DFT results

Indium at the gallium position complexed with a nitrogen vacancy in α-gallium(III) nitride was studied in HSE06, where its (+3/+2) charge transition level above the VBM equals 0.04 eV, its (+3/+2) charge transition level below the CBM equals 3.16 eV, its (+2/+1) charge transition level above the VBM equals 0.07 eV, its (+2/+1) charge transition level below the CBM equals 3.13 eV, its (+1/0) charge transition level above the VBM equals 3.04 eV and its (+1/0) charge transition level below the CBM equals 0.16 eV.
Within r²SCAN, a (1 0 0)-oriented surface of η-Cr3Nb3C (top layer Cr2C2, then 2 Cr and, on the other side, top layer 2 Cr, then Nb) is found to have a mean surface energy γ of 3.40 J m⁻² and a directionally averaged mean tensile surface stress f of 0.3 N/m.
Within r²SCAN, the (0001) surface of Ba6SnNb4O18 (space group R-3m) (ending in Ba over 3 O) is found to have a direction-averaged surface stress (tensile positive) of 0.0 N/m.
Zirconium at the lanthanum position in ZnMgLa2Te5 (space group Cmc21) (4a site at (0, 0.13, 0.38)) was studied in HSE06, where its (+1/0) charge transition level above the VBM equals 0.94 eV and its (+1/0) charge transition level below the CBM equals 0.43 eV.
Antisite sulfur on the thallium sublattice in TlLiS (space group P4/nmm) (growth conditions giving the lowest defect formation energy) was studied in r2SCAN+rVV10 with HSE06 band edges, where its E_form at the VBM (q = +1) equals 0.66 eV and its E_form at the VBM (q = -1) equals 1.72 eV.
Within r2SCAN+rVV10 with HSE06 band edges, a selenium vacancy in ordered SiSe0.5S1.5 (space group Cm) is found to have a (0/-1) charge transition level above the VBM of 3.20 eV and a (0/-1) charge transition level below the CBM of 0.29 eV.
A chemically disordered alloy of Ca(VxCr1−x)2O4 (x = 0.25) (space group P21/c) was studied in r2SCAN+U, where its mean first-shell distance R for V–O pairs equals 2.03 angstrom and its mean first-shell distance R for Cr–O pairs equals 2.01 angstrom.
Within r²SCAN, a (1 1 0)-oriented surface of Ta2P (space group Pnnm) (top layer Ta, then Ta and P) is found to have an electron work function of 3.80 eV.
Within r²SCAN, a (1 0 3)-oriented surface of Fe2YSi2 (space group I4/mmm) (top layer Fe, then Si) is found to have a surface energy σ of 1.62 J m⁻².
A (1 0 0)-oriented surface of LaSeCl (space group Pnma) (top layer Se, then Cl, from the bulk band edges) was studied in r2SCAN+rVV10, where its IP equals 6.70 eV.
Within HSE06, a (0 0 1)-oriented surface of Sc2Ba3O5S (space group P4/mmm) (top layer half a layer of S, then Ba, from the bulk band edges) is found to have an IP of 5.50 eV.
Within r²SCAN, the (110) surface of BeCdSi2As4 (space group I-4) (ending in CdSiAs2 over As, from the bulk band edges) is found to have a conduction band minimum below the vacuum level of 3.71 eV.
Carbon at the oxygen position complexed with fluorine at the oxygen position in monoclinic gallia was studied in HSE06 (remark: C_O–F_O(+6) may not be converged; C_O(+5) may not be converged), where its binding energy of the complex ((C_O–F_O)^{+6} from C_O^{+5} + F_O^{+1}, > 0 is attractive) equals -1.24 eV.
Lithium at the strontium position in ThSrBr6 (space group Pmma) was studied in r2SCAN+rVV10 with HSE06 band edges (remark: further charges may be stable), where its no. of unpaired e⁻ (charge +1) equals 0.00, its no. of unpaired e⁻ (charge 0) equals 1 and its no. of unpaired e⁻ (charge -1) equals 0.00.
Arsenic at the phosphorus position in Sn2Ag3Ge3P6 (space group I-43m) (growth conditions giving the lowest defect formation energy) was studied in r2SCAN with HSE06 band edges, where its E_form at the VBM (q = 0) equals -0.02 eV.
A (0 1 1)-oriented surface of Cs3AsSe4 (space group Pnma) (top layer Se, then Cs) was studied in r2SCAN+rVV10, where its outward relaxation of surface Se atoms relative to the slab center equals -0.14 angstrom.